Formula, Symmetry, System, Functional, Remark, Result, measured
gas-phase dissociative electron attachment e⁻ + (CF3)2C=CH2 → CF3CCH2 + CF3⁻, -, parent molecule: hexafluoroisobutene, CCSD(T)//ωB97X-D3(BJ), not checked against measurements, thermochemical threshold energy at 0 K 2.81 eV, -
amorphous In-Ga oxide (In:Ga = 1:1), -, "Ga atom (neighbours O at 1.84, 1.86, 1.87 and 1.89 Å; nearest metal Ga at 3.02 Å; 3.1 Å from the defect) at interstitial H (charge +1; as a hydroxyl; nearest metals In at 2.7 Å, Ga at 2.7 Å, In at 2.7 Å, Ga at 2.8 Å and In at 2.9 Å)", LAK ΔSCF on r2SCAN geometries, "not checked against measurements; a learned potential made the glass; includes a lasting rearrangement of the glass; without the cell's charged background, about 0.2 eV higher per unit of positive charge", core-level Ga 2p binding-energy shift (relative to its element's mean in the defect-free film) 0.37 eV, -
zinc-blende SiGe, -, "Hg dopant on a Si site, an ordered alloy, net spin 3 μB at charge +1 and 2 μB at charge 0", r2SCAN meta-GGA, the spin is unsure; a lower electronic state was found; one charge would lose its carrier to a band, mass-weighted displacement ΔQ between the charge states (+1/0) 0.84 amu^½ Å; largest displacement of an atom between the charge states (+1/0) 0.04 Å, -
bare Cu(111) vs. a-HfO2 (6.7 OH/nm²), -, "initial uptake of tetrakis(tert-butoxo)hafnium after the inhibitor acetylacetone (enol) (100 Pa; a full layer wherever it stays), precursor at 10 Pa", transition-state theory on r2SCAN+rVV10 (no better than guessing on published processes), "this method missed its lab check on sticking probabilities; first steps on ideal surfaces, not a film's selectivity; one patch of a glass that a learned potential made; the limits are for a further step that takes 1 s or no time; this approach missed its lab check on selectivity; uptake on Cu(111) may be too high; uptake on HfO2 may be too low", lower limit of log10 of the uptake rate on Cu(111) over that on HfO2 (150 °C) 25.3; lower limit of log10 of the uptake rate on Cu(111) over that on HfO2 (250 °C) 21.0; lower limit of log10 of the uptake rate on Cu(111) over that on HfO2 (350 °C) 18.1; upper limit of log10 of the uptake rate on Cu(111) over that on HfO2 (150 °C) 33.2; upper limit of log10 of the uptake rate on Cu(111) over that on HfO2 (250 °C) 27.4; upper limit of log10 of the uptake rate on Cu(111) over that on HfO2 (350 °C) 23.4, -
bixbyite In2O3, "Ia-3, cubic", "interstitial F atom, in its lowest form at each charge", HSE06 hybrid DFT, the supercell may bias an open shell's anisotropy; not checked against measurements, "slope of the formation energy with tensile biaxial strain in the (001) plane (charge 0, minimum over orientations) -119 meV/%; slope of the formation energy with tensile biaxial strain in the (001) plane (charge 0, maximum over orientations) -61 meV/%; slope of the formation energy with tensile strain under uniaxial stress along [110] (charge 0, minimum over orientations) -77 meV/%; slope of the formation energy with tensile strain under uniaxial stress along [110] (charge 0, maximum over orientations) -1 meV/%", -
the gas-phase reaction GeCl → Ge + Cl, -, -, ωB97M-V//PBE0-D3(BJ), -, bond dissociation enthalpy at 298 K 390.0 kJ/mol; Gibbs energy of reaction at 298 K and 1 bar 364 kJ/mol; Gibbs energy of reaction at 500 K and 1 bar 346 kJ/mol; Gibbs energy of reaction at 700 K and 1 bar 326 kJ/mol, -
Ir(111) with one fcc-bound O atom per four top-layer Ir atoms (2×2 periodicity), -, "Cl atom (in Cl4Ta; bonded to Ta, and to Ir of the surface; Cl-Ta 2.56 Å, Cl-surface Ir 2.40 Å; one of 2 alike) of reacted TaCl5 (split into Cl4Ta (on Ir and O) and Cl (on Ir)), coverage 0.98 per nm²", RPBE ΔSCF on r2SCAN+rVV10 geometries, "its lab check passed, but had no case like this; other products may be lower", "core-level Cl 2p3/2 binding energy (from the Fermi level, calibrated to one measured line) 198.13 eV", -
gaseous SiHFI, -, name: fluoroiodosilyl radical, binary-encounter-Bethe (BEB) theory on Hartree-Fock orbitals with an ωB97M-V threshold, not checked against measurements, "electron-impact ionization rate coefficient (Maxwellian electrons, kT = 2 eV) 4.2e-16 m³/s; electron-impact ionization rate coefficient (Maxwellian electrons, kT = 3 eV) 3e-15 m³/s; electron-impact ionization rate coefficient (Maxwellian electrons, kT = 5 eV) 1.7e-14 m³/s; electron-impact ionization rate coefficient (Maxwellian electrons, kT = 10 eV) 7.5e-14 m³/s", -
Zr2Zn, "I4/mmm, tetragonal", -, RPBE, the lattice has imaginary phonons at 295 K in one or more functionals, lattice constant a 3.319 Å; lattice constant c 11.472 Å, "a = 3.3, c = 11.26 Å (MoSi2 type)"
an isolated pair of neutral In atoms, -, "lowest electronic state found, relative to the separate atoms", scalar-relativistic Hartree-Fock, not checked against measurements, interaction energy (2.4 Å apart) 0.523 eV; interaction energy (2.6 Å apart) -0.055 eV, -
otherwise H-covered 3C-SiC(001)-2×1, -, "gain peak (mostly the Si-H stretch of SiH bonded to two C and Si) in the infrared difference spectrum (after less before, reacting groups only, field normal to the surface, 20 cm-1 line width) of the step C2H2(g) → C2H2* (at the two atoms of one dimer (bare Si and bare Si)), 1.5 nm² cell", r2SCAN+rVV10, not checked against measurements; the product may have lower forms, "infrared intensity gained (per cell, as that of one line of the same height) 12 km/mol", -
bulk ZnO (P63mc) in which lanthanum occupies 6.25% of the zinc positions (impurity density 2.6×10²¹ cm⁻³), -, "periodic array of neutral dopants, at the undoped r2SCAN lattice, no spin-orbit coupling", TASK on r2SCAN geometries, the same calculation in HSE06 missed its lab check, optical effective mass along c (undoped host with as many electrons in rigid bands) 0.545 m_e; optical effective mass perpendicular to c (undoped host with as many electrons in rigid bands) 0.567 m_e, -
HNEtMe adsorbed on bare monoclinic ZrO2(-111), -, "coverage 0.75 per nm², intact", r2SCAN+rVV10, -, deformation energy of the surface 0.19 eV; deformation energy of the adsorbate 0.06 eV; interaction energy of the deformed adsorbate and surface -1.83 eV; nonlocal dispersion term of the adsorption energy -0.39 eV, -
an isolated pair of neutral Be and Zr atoms, -, "lowest electronic state found, spin-unrestricted", scalar-relativistic r2SCAN, -, expectation value of S² (0.35 Å apart) 2.00; expectation value of S² (0.4 Å apart) 2.00; expectation value of S² (0.45 Å apart) 0.00; expectation value of S² (0.5 Å apart) 0.00; expectation value of S² (0.6 Å apart) 0.00; expectation value of S² (0.7 Å apart) 0.00, -
freestanding (101)-oriented tetragonal HfO2 (P42/nmc) thin film with a thickness of 6 cation layers, -, "indexed on a 3.6 × 3.6 × 5.2 Å cell, bare, doped with 1 Si for Hf per 45 Å² cell, dopants in the outermost cation layer", r2SCAN on r2SCAN+rVV10 geometries, the same calculation in r2SCAN+rVV10 missed its lab check; the doped film is only metastable, segregation energy from the film's middle (negative if favorable) -0.240 eV per Si, -
NF3 on amorphous HfO2 with 6.7 OH/nm², -, "coverage 0.84 per nm², intact", RPBE-D3//r2SCAN+rVV10, "not checked against measurements; one small patch, and a learned potential made the glass", adsorption energy (negative if bound) -0.20 eV, -